Computed values

Task: estimate the HISS result for a Si-on-Hf substitution (Si<sub>Hf</sub>) in monoclinic HfO<sub>2</sub> (P2<sub>1</sub>/c, #14) (spin magnetic moments of 1 and 0 μB in charge states +1 and 0, respectively) (remark: such values missed their lab check).
Answer: emission linewidth at 0 K for electron capture by the +1 charge state 0.63 eV